- Pb3HfSn2O9 (P4/mmm): PBEsol formation energy -1.9 eV/atom